First-principles data

formula, space group, system, method, remark, defect formation energy [eV]
SrAc2S2H4, "I4/mmm, tetragonal", "neutral native S interstitial, 45-atom cell, from the pure elements", r2SCAN+SOC, doubtful: it includes the strain energy of another functional's geometry, -1.46
Zr2RhPt3Si4, "P-4m2, tetragonal", "neutral vacant Rh site, 40-atom cell, from the pure elements", r2SCAN+SOC, doubtful: it includes the strain energy of another functional's geometry, 2.36
lanthanum sulfide (La2S3), "C2/m, monoclinic", "neutral native S interstitial, 30-atom cell, La-rich", DFT-PBEsol, -, 3.62
MgRh2Al, "P4/mmm, tetragonal", "neutral Rh-on-Mg antisite defect, 32-atom cell, from the pure elements", DFT-r2SCAN, -, 1.81
Sc2IrInO8, "Cmmm, orthorhombic", "neutral vacant O site (next to 1 Ir), 24-atom cell, from the pure elements", r2SCAN+D3(BJ)-ATM, -, 2.00
In7GaSe6S2, "Pm, monoclinic", "neutral vacant In site (site 4 of 7), 32-atom cell, from the pure elements", rVV10, -, 2.28
Ra2MgF6, "I4/mmm, tetragonal", "neutral vacant Ra site, 45-atom cell, from the pure elements", BEEF-vdW, doubtful: it includes the strain energy of another functional's geometry, 12.38
La8P3Se5, "R-3m, rhombohedral", "neutral P-on-Se antisite defect (site 3 of 3), 32-atom cell, from the pure elements", PET-MAD-S 1.6 (machine-learned potential), -, 0.95
Zr4TiNbN6, "P3m1, trigonal", "neutral vacant N site (site 6 of 6), 48-atom cell, from the pure elements", PET-OMat-S (machine-learned potential), -, 3.24
Hf3TiN4, "C2/m, monoclinic", "neutral vacant N site (site 4 of 5), 48-atom cell, from the pure elements", DFT-HSE06, doubtful: it includes the strain energy of another functional's geometry, 3.11
Lu2GeSiO7, "Cm, monoclinic", "neutral Cu interstitial, 33-atom cell, from the pure elements", BLYP+D3, doubtful: it includes the strain energy of another functional's geometry, 3.99
Cu7Al, "Fm-3m, cubic", "neutral vacant Al site, 32-atom cell, Al-rich", DFT-r2SCAN, -, 2.07
TlO3Cl, "R3m, rhombohedral", "neutral vacant Cl site, 35-atom cell, from the pure elements", DFT-PBEsol, doubtful: the cell's symmetry or starting geometry may have kept it from a lower structure, 4.64
Ti4Pd5Zn, "P4/mmm, tetragonal", "neutral vacant Ti site (site 2 of 2), 40-atom cell, from the pure elements", DFT-PBEsol, -, 2.01
In7AlSb8, "Amm2, orthorhombic", "neutral Al-on-In antisite defect (site 2 of 4), 32-atom cell, from the pure elements", DFT-r2SCAN, -, -0.05
HgZn7SeTe7, "Pm, monoclinic", "neutral vacant Te site (site 2 of 7), 32-atom cell, from the pure elements", DFT-PBEsol, -, 2.94